compound  space group  case  method  remark  result
interstitial H in a metal/insulator/metal stack of amorphous Al2O3 between W(110) electrodes, with 6.2 more O per nm²  -  within the electrode, d = 3.8 Å from interface 1, 8.8×10¹³ cm^-2  GGA-PBEsol  one site in one model; only its sign was checked against measurements  shift of the electron barrier (positive if the effective work function rises) 0.02 eV
the reaction IrCp(CO)2* → Ir(CO)2* + (Cp)* on Ir(211)  -  -  rev-vdW-DF2  this method missed its lab check; the barrier may be too low, as DFT didn't follow the whole path; it probably has a faster way to split; an earlier saddle may be higher; the top lies below the separated reactants or products  energy of the transition state relative to the gas-phase reactant -4.96 eV
aqueous Si(OH)2F-H + F⁻ reaction (Si–H scission)  -  3 extra explicit H2O, [etchant] = 1 M, associative pathway  ωB97M-V/SMD//B3LYP-D4  this method missed its lab check  Gibbs energy barrier at 25 °C (largest rise from the reactants or any minimum reached first) 75.7 kJ/mol; log10 of the Eyring rate per bond in s⁻¹ (25 °C, 1 mol/L of etchant) -0.5; log10 of the second-order Eyring rate constant per bond in L mol⁻¹ s⁻¹ (25 °C, dilute limit) -0.4
single gas-phase pair of neutral Tc and Sb atoms  -  lowest-energy spin-unrestricted solution found  scalar-relativistic r²SCAN  -  expectation value of S² (0.8 Å apart) 0.00; expectation value of S² (0.9 Å apart) 0.00; expectation value of S² (1 Å apart) 2.00; expectation value of S² (1.1 Å apart) 2.01; expectation value of S² (1.2 Å apart) 2.01; expectation value of S² (1.3 Å apart) 0.00
beta-Si3N4  No. 176  Cr_Si  DD-RSH-CAM  this method missed its lab check  highest stable charge 1 e; lowest stable charge -2 e
reaction RhCp(CO)2* → Rh(CO)2* + (Cp)* on Rh(111) precovered with 5.1 H per nm²  -  lateral cell area: 1.57 nm²  optB88-vdW//rev-vdW-DF2  the same calculation in rev-vdW-DF2 missed its lab check on clean surfaces' barriers; only an estimate, as no saddle converged; DFT didn't follow the whole path  activation barrier from the adsorbed reactant 0.56 eV; energy of the transition state relative to the gas-phase reactant -2.57 eV
hydrogen-free a-SiOC containing 9 at.% carbon (Si42C10O64 cell)  -  reaction Si-O + H2O → Si-OH + H-O of one molecule with one Si-O bond, one bond chosen as representative, 1.61 Å long, coordination 4 O at the attacked Si and 2 Si at the leaving O, angle at that O 129°  rev-vdW-DF2 on r²SCAN+rVV10 geometries  not checked against measurements; the glass is a bond-switching model  energy of the molecule beside the bond before it reacts (relative to the free gas and the empty glass) -0.40 eV
gaseous BI2  -  name: boron diiodide  ωB97X-D3(BJ)  -  B-I distance (center to ligand) 2.080 Å; I-B-I angle 127 degrees
clean Mo(110)  -  C atom (in C4H4S; bonded to H, C and S, and to Mo of the surface) of reacted thiophene (rearranged), at a coverage of 0.89/nm²  RPBE ΔSCF on r²SCAN+rVV10 geometries  not checked against measurements; other products may be lower  core-level C 1s binding-energy shift (relative to C bonded to H, C and S in gaseous thiophene, after adding the adsorbate-free surface's work function) -2.17 eV
ZrO2(-111) (monoclinic, hydroxylated, bridging OH at 4.5 nm⁻²)  -  Cl atom (bonded to Zr of the surface) of reacted Cl2 (split into Cl (on Zr) and ClHO (with OH from the slab, on Zr)), at a coverage of 0.75/nm²  PBEsol ΔSCF on r²SCAN+rVV10 geometries  not checked against measurements; other products may be lower  core-level Cl 2p3/2 binding-energy shift (relative to Cl bonded to Cl in gaseous Cl2) -5.22 eV
amorphous In2O3 (a-In2O3)  -  O atom (bonded to 4 In; to 3 In without the defect; 3.08 Å from the defect) at interstitial H (charge -1; as a hydroxyl; nearest metals In at 2.3 Å, In at 2.6 Å, In at 2.7 Å, In at 2.8 Å and In at 3.0 Å)  LAK on r²SCAN geometries  such values missed their lab check; a learned potential made the glass; it may ionize in a larger cell; metals trap two of the electrons, and in HSE06 such forms are almost never as stable as charge +1; includes a lasting rearrangement of the glass  quadrupole coupling C_Q of ¹⁷O 3.55 MHz
low-density a-InGaZnO4 (ρ = 5.24 g/cm³)  -  O atom (bonded to 1 In, 1 Ga and 2 Zn; 2.83 Å from the defect) at interstitial H (charge -1; as a hydroxyl; nearest metals Ga at 2.5 Å, In at 2.6 Å, In at 2.8 Å, In at 2.8 Å and In at 3.1 Å)  r²SCAN  such values missed their lab check; a learned potential made the glass; metals trap two of the electrons, and in HSE06 such forms are almost never as stable as charge +1  quadrupole coupling C_Q of ¹⁷O 3.24 MHz; field-gradient asymmetry η 0.67
short-circuited Pt(001)/PbTiO3(001)/Pt(001) capacitor with a tetragonal P4mm film  -  17 cation planes thick, ending in TiO2, at -1% biaxial strain, fcc Pt strained to fit the film, abrupt single-domain model, planes counted from the interface that the polarization points away from  r²SCAN+rVV10  not checked against measurements  out-of-plane polar cation-anion offset in cation plane 7 0.40 Å; out-of-plane polar cation-anion offset in cation plane 8 0.55 Å; out-of-plane polar cation-anion offset in cation plane 9 0.39 Å; out-of-plane polar cation-anion offset in cation plane 10 0.55 Å; out-of-plane polar cation-anion offset in cation plane 11 0.39 Å; out-of-plane polar cation-anion offset in cation plane 12 0.55 Å
beta-MgAgSb  P4/nmm  r2SCAN structure  LAK  -  ballistic conductance per area (across the (001) plane) 0.112 ×10¹⁵ S/m²; ballistic conductance per area (across the (100) plane) 0.120 ×10¹⁵ S/m²; ballistic conductance per area (across the (110) plane) 0.132 ×10¹⁵ S/m²; ballistic conductance per area (across the (101) plane) 0.128 ×10¹⁵ S/m²; ballistic conductance per area (across the (111) plane) 0.133 ×10¹⁵ S/m²
gas-phase reaction Ru(cyclo[CHCHCHCHN])(EtCp) + Si(OH)4 → Ru(cyclo[CHCHCHCHN])(OSi(OH)3) + EtCpH  -  second reactant: a molecular model of a silanol, in a model with no Si-H; surface modeled: silica; EtCpH: 1-ethylcyclopentadiene  ωB97X-D3(BJ)  -  Ru-C distance (reacting bond in the first reactant) 2.16 Å; Ru-C Mayer bond order (reacting bond in the first reactant) 2.51; Hirshfeld charge on the Ru in the first reactant 0.31 e; H-O distance (reacting bond in the second reactant) 0.96 Å; H-O Mayer bond order (reacting bond in the second reactant) 0.94
Si dangling bond (backed by two O and one Ge) with added Cl near the interface of SiO2 on Ge(001)  -  at a depth of 1.1 Å in amorphous SiO2 from interface 2  HISS  one site in one model; the site was built around H, so may be tight; a lower structure may be missing; not checked against measurements  passivation reaction energy (negative if exothermic) exchanging atoms with Cl2 molecules (Fermi level at mid-gap of Ge) -2.33 eV; passivation reaction energy (negative if exothermic) from HCl, releasing 1/2 H2 (Fermi level at mid-gap of Ge) -1.31 eV
amorphous In-Ga-Zn oxide (In:Ga:Zn = 2:1:2)  -  O atom (bonded to 2 In and 2 Zn; 3.27 Å from the defect) at an O vacancy holding two H (charge +2; as one H on metal and a hydroxyl; the missing O was bonded to 1 In, 1 Ga and 2 Zn; nearest metals Zn at 1.8 Å, Zn at 2.0 Å, Ga at 2.2 Å, In at 2.9 Å and Zn at 3.3 Å)  r²SCAN  not checked against measurements; a learned potential made the glass; without the cell's charged background, about 0.2 eV higher per unit of positive charge; with the core hole its sign may differ  initial-state O 1s binding-energy shift (relative to its element's mean in the defect-free film) 0.66 eV; initial-state O 1s binding-energy shift (relative to the same atom without the defect) 0.07 eV
monoclinic HfO2  No. 14  Co_Hf, charge +1, spin 1, about C1 symmetry, nucleus: Co with 6 O at 1.83 to 2.06 Å, part of the defect and with the most spin  r²SCAN on HSE06 geometries  transition-metal guests' couplings missed their lab check; a lower, rearranged state exists; the ground state is unsure; the orbital term is left out, and may be large; in a test radical the isotropic part was over 25% off the all-electron value  isotropic ⁵⁹Co hyperfine coupling a -67.9 MHz; axial ⁵⁹Co hyperfine coupling b (A∥ = a + 2b) 41.0 MHz
a-SiO2 (1.4 free OH nm⁻²)  -  etch step (*O)3Si(OH) + HF(g) → (*O)2SiF(OH) + *OH (HF breaking the Si-O back bond), at the silicon atom originally bound to oxygen at 1.62, 1.63, 1.65 and 1.66 Å, with the 1.66 Å bond being cleaved, 1.45 nm² slab model  HSE06-D3(BJ)//r²SCAN+rVV10  r2SCAN+rVV10 missed its lab check on barriers; one patch of a glass that a learned potential made; one site of one small amorphous model; the surface is metastable, as it has a lower form  activation barrier (from the adsorbed state) 0.79 eV; transition-state energy (relative to the separated reactants) 0.42 eV; reverse barrier 2.35 eV
transition state for the gas-phase ligand-exchange reaction SiHCl3 + Al(C2H5)3 → SiHCl2CH2CH3 + Al(C2H5)2Cl  -  on the singlet potential energy surface  ωB97X-D3(BJ)  -  Si-Cl distance (breaking bond) 2.26 Å; Si-Cl Mayer bond order (breaking bond) 0.72; Al-C distance (breaking bond) 2.20 Å; Al-C Mayer bond order (breaking bond) 0.41; Si-C distance (forming bond) 2.09 Å; Si-C Mayer bond order (forming bond) 0.72
diamond cubic Si  No. 227  nearest-neighbor O_i–S_Si pair, charge +1, spin 1/2, about C1 symmetry, nucleus: Si with 4 Si at 2.35 to 2.36 Å, 3.66 Å from the atom with the most spin  PBEsol on HSE06 geometries  the isotropic part lacks core polarization  isotropic ²⁹Si hyperfine coupling a -22.4 MHz; axial ²⁹Si hyperfine coupling b (A∥ = a + 2b) -1.82 MHz
a-InGaZnO (In:Ga:Zn = 1:1:2)  -  In atom (bonded to 6 O at 2.09 to 2.26 Å), non-defective cell, melt-quench realization 2  HSE06 on r²SCAN geometries  such values missed their lab check, which had only other elements; a learned potential made the glass; the sign means little, as η is near 1  quadrupole coupling C_Q of ¹¹⁵In -226 MHz
zincblende Si0.5Ge0.5  No. 216  Se_Si, ordered compound, not a random alloy, M_tot(q = +1) = 1 μB, M_tot(q = 0) = 0 μB  DD-r²SCAN  -  mass-weighted displacement ΔQ between the charge states (+1/0) 0.53 amu^½ Å; largest displacement of an atom between the charge states (+1/0) 0.01 Å
the aqueous cleavage of the Si-O bond of Si(OH)-O at a bridgehead of the cage Si(OSiH2O)3SiH (a cluster model of SiO2) by H3PO4  -  3 further explicit waters, etchant at 1 mol/L, associative path  PBE0-D3(BJ)/SMD//B3LYP-D4  this method missed its lab check; the change with temperature is unreliable  log10 of the Eyring rate per bond in s⁻¹ (80 °C, 1 mol/L of etchant) 0.5; log10 of the Eyring rate per bond in s⁻¹ (160 °C, 1 mol/L of etchant) 0.6
clean NiSi(010) (Pnma setting, b the shortest axis)  -  reacted SiCl4 (split into Cl3Si (on Ni and Si) and Cl (on Si)), at a coverage of 0.89/nm²  r²SCAN on r²SCAN+rVV10 geometries  the thin slab distorts; the surface is metastable, as it has a lower form; other products may be lower  work function with the adsorbate 4.98 eV
P-doped silica glass (PSG, atomic P/Si = 1/8, Si32P4O74 supercell)  -  one HF molecule  transition-state theory on r²SCAN+rVV10  not checked against measurements; the glass is a bond-switching model; uncertain by an order of magnitude or more; a real film may be far more permeable; in some cells a lower path may be missing  log10 of the permeability in mol/(m s Pa) (dilute gas, 200 °C, median over 5 cells) -14.2; log10 of the permeability in mol/(m s Pa) (dilute gas, 400 °C, median over 5 cells) -14.3; log10 of the permeability in mol/(m s Pa) (dilute gas, 900 °C, median over 5 cells) -14.4
gaseous HfCp(NMe2)2⁻  -  singlet, anion of: (cyclopentadienyl)bis(dimethylamido)hafnium  PBE0-D3(BJ)//ωB97X-D3(BJ)  more diffuse functions might bind the anion more; the ion is at best metastable  electronic energy of the triplet relative to the singlet 0.28 eV
YGa6  P4/nbm  r2SCAN structure  r²SCAN+SOC + Boltzmann transport with a constant relaxation time  the same calculation in r2SCAN missed its lab check on Hall coefficients for a constant mean free path; so anisotropic that a polycrystal's value can lie far from the mean  ordinary weak-field Hall coefficient at 295 K (negative if electron-like) (field along a) -4.47 ×10⁻¹⁰ m³/C; ordinary weak-field Hall coefficient at 295 K (negative if electron-like) (field along c) 0.489 ×10⁻¹⁰ m³/C; ordinary weak-field Hall coefficient at 295 K (negative if electron-like) (averaged over directions) -2.82 ×10⁻¹⁰ m³/C
TaN  No. 187  freestanding 1.07-nm-diameter nanowire oriented along the [0001] direction, Ta12N12 per period, 24 atoms in total  PBEsol on rescaled r²SCAN geometries  functionals differ widely on its moments  largest atomic magnetic moment 0.00 μB
the gas-phase ion-pair formation e⁻ + HfCl3I → HfCl3⁺ + I⁻ + e⁻  -  -  PBE0-D3(BJ)//ωB97X-D3(BJ)  not checked against measurements  thermochemical threshold energy at 0 K 8.48 eV
clean Ru(0001)  -  bis(ethylcyclopentadienyl)ruthenium adsorbed on a full inhibitor layer of isopropanol (bound by iPrOH → C3H7O* + ½ H2; 3.8 per nm²), less one molecule per cell,, at a gas pressure of 10 Pa, in a 1.57 nm² simulation cell  transition-state theory on rev-vdW-DF2//r²SCAN+rVV10  not checked against measurements; with estimated vibrations  log10 of the equilibrium fractional coverage by the intact molecule, ignoring reactions (250 °C) -7.2
Be2Ta3  No. 127  r2SCAN-relaxed structure  r²SCAN+SOC + Boltzmann transport with a constant mean free path  not checked against measurements  transverse orbital magnetoresistance Δρ/ρ (averaged over three axes, with field times mean free path at 100 T nm) 1.8 %; transverse orbital magnetoresistance Δρ/ρ (averaged over three axes, with field times mean free path at 1000 T nm) 39 %; longitudinal orbital magnetoresistance Δρ/ρ (averaged over three axes, with field times mean free path at 100 T nm) 0.26 %; longitudinal orbital magnetoresistance Δρ/ρ (averaged over three axes, with field times mean free path at 1000 T nm) 5.5 %